Calculated properties

## non-crystalline HfO₂, reaction Hf-O + H2S → Hf-SH + H-O of one molecule with one Hf-O bond, one site selected for a low-lying transition state and product, d(Hf–O) = 2.08 Å, ∠Hf–O–Hf = 106° and 147° involving this bond, attacked Hf with 6 O neighbors, leaving O with 3 Hf
transition-state theory on r²SCAN+rVV10 results
remark: not checked against measurements; a learned potential made the glass; other bonds change too; the highest of 2 saddles; the attacked bond doesn't fully break; a higher saddle may lie on the way; no tunnelling or back reaction
log10 of the frequency factor in s⁻¹ at 25 °C, zero-point term included: 11.5
log10 of the frequency factor in s⁻¹ at 400 °C, zero-point term included: 12.4
log10 of the frequency factor in s⁻¹ at 900 °C, zero-point term included: 12.7

## amorphous carbon-doped silicon oxide (SiCOH) with a methyl/Si molar ratio of one third (represented by Si₃₀C₁₀O₅₅H₃₀), reaction Si-O + HBr → Si-Br + H-O of one molecule with one Si-O bond, representative scissile bond of 1.63 Å, attacked Si center bearing 3 O and 1 C, departing O 2-fold coordinated by Si with a bond angle of 144°
transition-state theory on r²SCAN+rVV10 results
remark: not checked against measurements; the glass is a bond-switching model; the attacked bond doesn't fully break; a higher saddle may lie on the way; no tunnelling or back reaction
log10 of the frequency factor in s⁻¹ at 25 °C, zero-point term included: 11.1
log10 of the rate constant in s⁻¹ from the pre-reaction complex at 400 °C: 0.5
log10 of the number of reactions per bond per second at 400 °C when equilibrated with the gas at 1 bar: -7.0
log10 of the frequency factor in s⁻¹ at 400 °C, zero-point term included: 11.8
log10 of the rate constant in s⁻¹ from the pre-reaction complex at 900 °C: 5.5
log10 of the number of reactions per bond per second at 900 °C when equilibrated with the gas at 1 bar: -1.6

## amorphous CaMgSi2O6, reaction Mg-O + NH3 → Mg-NH2 + H-O of one molecule with one Mg-O bond, at one 2.01 Å bond picked for a low transition state, with the attacked Mg bonded to 4 O, and the leaving O to 1 Si, 2 Mg and 1 Ca at angles of 87°, 113° and 126° to the bond
transition-state theory on r²SCAN+rVV10 results
remark: not checked against measurements; a learned potential made the glass; other bonds change too; rough, as the saddle's unstable mode wasn't resolved; no tunnelling or back reaction
log10 of the frequency factor in s⁻¹ at 25 °C, zero-point term included: 13.7
log10 of the frequency factor in s⁻¹ at 400 °C, zero-point term included: 13.1
log10 of the frequency factor in s⁻¹ at 900 °C, zero-point term included: 12.9

## non-crystalline GeS₂, reaction Ge-S + H2 → Ge-H + H-S of one molecule with one Ge-S bond, one typical bond, r = 2.26 Å, θ(Ge–S–Ge) = 83°, nearest neighbors of attacked Ge: 4 S, of leaving S: 2 Ge
transition-state theory on r²SCAN+rVV10 results
remark: not checked against measurements; a learned potential made the glass; no tunnelling or back reaction
log10 of the frequency factor in s⁻¹ at 25 °C, zero-point term included: 10.5
log10 of the rate constant in s⁻¹ from the pre-reaction complex at 400 °C: -5.0
log10 of the number of reactions per bond per second at 400 °C when equilibrated with the gas at 1 bar: -8.3
log10 of the frequency factor in s⁻¹ at 400 °C, zero-point term included: 10.4
log10 of the rate constant in s⁻¹ from the pre-reaction complex at 900 °C: 1.4
log10 of the number of reactions per bond per second at 900 °C when equilibrated with the gas at 1 bar: -1.6

## non-crystalline SnO₂, reaction Sn-O + NH3 → Sn-NH2 + H-O of one molecule with one Sn-O bond, a single 2.04 Å bond, picked for its low product energy, between the attacked Sn (bound to 6 O) and the leaving O (bound to 2 Sn, bond angle 141°)
transition-state theory on r²SCAN+rVV10 results
remark: not checked against measurements; a learned potential made the glass; other bonds change too; rough, as the saddle's unstable mode wasn't resolved; no tunnelling or back reaction
log10 of the frequency factor in s⁻¹ at 25 °C, zero-point term included: 13.3
log10 of the frequency factor in s⁻¹ at 400 °C, zero-point term included: 13.1
log10 of the frequency factor in s⁻¹ at 900 °C, zero-point term included: 13.1